First-principles data

CsCeCdS3 [Cmcm] by r2SCAN+rVV10 → effective mass of electrons along the crystallographic a axis 10 m_0, electron mass parallel to the c-axis 27 m_0
Fe2PdSe4 [C2/m] by DFT-r2SCAN → Vzz at the Fe nucleus -4.23 ×10²¹ V/m², (Vxx − Vyy)/Vzz at the Fe site 0.51
hexagonal LaCo3Ge2 [P6_3/mmc, No. 194] by DFT-r2SCAN → mean Bader atomic volume of lanthanum 22.7 Å3, mean Bader atomic volume of cobalt 12.9 Å3, mean Bader atomic volume of germanium 19.1 Å3
CuCo2F6 [P42/mnm] by r2SCAN+U → effective hole mass parallel to the ab plane 16 m_0